Simulation summary

According to BEEF-vdW, Y2AuCu4Ga3 intermetallic [P-4m2, #115] has a DOS near E_F (about ±0.4 eV) of 0.544 states/eV per atom.
At the r2SCAN level, ordered Hf0.5Zr2.5CP [Amm2, #38] shows a DOS near E_F (about ±0.4 eV) of 0.412 states/eV per atom and a mixing energy relative to Zr3CP and Hf3CP in the Cmcm structure of -5.583 meV/atom.
According to mBEEF, the (010) surface plane of La3In2 intermetallic [Immm, #71] (thickness t = 3.7 Å) has a work function Φ of 3.89 eV.
According to GAM, a Li_i (q = 0) center in potassium tantalum oxide KTaO3 [C2/m, #12] (30 atoms per supercell) has a net spin magnetisation per cell of 1 Bohr magnetons and a largest on-site spin moment of 0.599 Bohr magnetons.
At the BLYP level, the (100) surface plane of tungsten silicide W3Si4 [I4/mmm, #139] (thickness t = 7.9 Å) shows a work function Φ of 3.97 eV.
According to PET-OMat-S (machine-learned potential), a V_Te (q = 0) center in lanthanum iridium telluride La6IrTe2 [P31m, #157] (vs. pure elements, 27 atoms/cell) has a defect formation energy of 3.90 eV.
At the HSEsol level, the (110) surface plane of barium scandium gold telluride BaScAuTe3 [Cmcm, #63] (thickness t = 8.3 Å) shows a theoretical energy gap of 1.57 eV.
According to HSE06, the magnesium rhodium silicide Mg2Rh2Si [P4/mbm, #127] (remark: doubtful: it includes the strain energy of another functional's geometry) has a formation energy of -0.82 eV atom⁻¹.
At the LDA level, a La_Au (q = 0) center (site 2 of 3) in LaAu6 intermetallic [C2/c, #15] (28 atoms per supercell) shows a DOS near E_F (about ±0.4 eV) of 0.388 states/eV per atom.
According to PBEsol, the (010) surface plane of Ag2Pd3Sn intermetallic [C2/m, #12] (thickness t = 4.2 Å) has a work function Φ of 4.71 eV.
At the MACE-MPA-0 (machine-learned potential) level, RhCo3 [P63/mmc] shows a G_H of 90.03 GPa, an E_Hill of 235.0 GPa, an elastic stiffness constant C11 of 323.8 GPa, an elastic stiffness constant C12 of 151.5 GPa, an elastic stiffness constant C13 of 116.8 GPa and an elastic stiffness constant C33 of 392.9 GPa.
According to GAM, a neutral Te vacancy (site 1 of 4) in Sn4S3SeTe4 [P3m1] (36-atom cell, from the pure elements) (remark: doubtful: it includes the strain energy of another functional's geometry) has a defect formation energy of -1.55 eV.
According to r2SCAN, the (10-11) surface plane of Mn3Ga4 intermetallic [R-3m, #166] (thickness t = 3.5 Å) has a γ_surf of 1.15 J m⁻².
According to PBEsol, Ga substituting for Zn (14-fold site) in Rh3NiZn4 [P4/mmm] (6.25% Ga) has a DOS near E_F (about ±0.4 eV) of 0.594 states/eV per atom.
According to r2SCAN, a neutral Ru vacancy (14-fold site) in Hf3Ru4Al [R-3m] (32-atom cell) has a DOS near E_F (about ±0.4 eV) of 0.414 states/eV per atom.
At the HSE06+D3(BJ) level, a two-dimensional structure of ordered W0.2Mo0.8Se2 [Cm, #8] (2 ML) (remark: doubtful) shows an EA of 3.82 eV.
At the PBEsol level, a neutral S vacancy (4-fold site) in Sc2HfS4 [Cmmm] (28-atom cell) shows a DOS near E_F (about ±0.4 eV) of 0.431 states/eV per atom.
At the r²SCAN+D3(BJ) level, a V_Cl (q = 0) center in tetragonal BiOCl [P4/nmm, #129] (24 atoms per supercell) shows a net spin magnetisation per cell of 0.994 Bohr magnetons and a largest on-site spin moment of 0.063 Bohr magnetons.
According to r²SCAN+rVV10, an In_Pb center (next to 3 Se) in PbCdSeTe [P1, #1] (substituted fraction x = 1/9) has a substitution energy of 0.32 eV.
According to PBEsol, the (10-10) surface plane of Y2IrGa3 intermetallic [P63/mmc, #194] (thickness t = 9.4 Å) has a work function Φ of 3.14 eV.
According to r2SCAN, the (001) surface plane of monoclinic GeO2 [P21/c, #14] (thickness t = 4.4 Å) has a γ_surf of 1.61 J m⁻².
According to MACE-MPA-0 (machine-learned potential), the strontium lanthanum phosphide SrLa2P [R3m, #160] has a lowest zone-center optical phonon frequency (negative if imaginary) of 27.62 cm⁻¹.
According to PBEsol, ordered CdS0.25Se0.5Te0.25 [I-42m, #121] has a formation energy of -0.53 eV atom⁻¹.
According to PBEsol, the (10-10) surface plane of LaRu2NiGa4 intermetallic [R-3m, #166] (thickness t = 3.6 Å) has a γ_surf of 1.54 J m⁻².